[r²SCAN+rVV10] Ag2PdO2 (Immm), +2% biaxial strain in the (010) plane, other dimensions held: energy relative to the unstrained cell = 6.985 meV/atom, mean in-plane stress, positive in tension = 4.171 GPa
[mTASK] tetragonal magnesium acetylide (MgC2) (P4_2/mnm), -0.75% biaxial strain in the (110) plane (remark: doubtful): hole mass (harmonic mean over directions) = 1.332 m_e
[DFT (PBEsol)] BeCdHgTe3 (Cm): transverse speed of sound in a polycrystal = 1.717 km/s, elastic Debye temperature = 184.8 K
[hybrid DFT (HSE06)] magnesium dichloride (MgCl2), atomically thin sheet: mean electron effective mass = 0.40 electron masses